Calculated properties

When a Cl atom (bonded to Al; accepting 2 H bonds from O) of intact adsorbed AlMe2Cl on α-cristobalite SiO₂ (101) with silanol number α_OH = 4.9 nm⁻² (single silanols) (coverage 0.61 per nm²) is calculated with PBEsol ΔSCF on r2SCAN+rVV10 geometries (remark: not checked against measurements), the core-level Cl 2p3/2 binding-energy shift (relative to Cl bonded to Al in gaseous AlMe2Cl) is -0.71 eV. When a Cl atom (bonded to Al; one of 2 alike) of intact adsorbed AlCl3 on (2×2)-O_hcp/Ru(0001) at θ_O = 0.25 (coverage 0.99 per nm²) is calculated with r2SCAN ΔSCF on r2SCAN+rVV10 geometries (remark: not checked against measurements), the core-level Cl 2p3/2 binding-energy shift (relative to Cl bonded to Al in gaseous AlCl3, after adding the adsorbate-free surface's work function) is -2.53 eV, the initial-state part of the Cl 2p3/2 shift (relative to Cl bonded to Al in gaseous AlCl3, after adding the adsorbate-free surface's work function) is -0.95 eV and the final-state (screening) part of the Cl 2p3/2 shift (relative to Cl bonded to Al in gaseous AlCl3, after adding the adsorbate-free surface's work function) is -1.58 eV.